Simulation summary

[ωB97M-V//ωB97X-D3(BJ)] gaseous ZrCl3(NCMe), name: (acetonitrile)trichlorozirconium (remark: not checked against measurements): adiabatic electron affinity (AEA) = 2.79 eV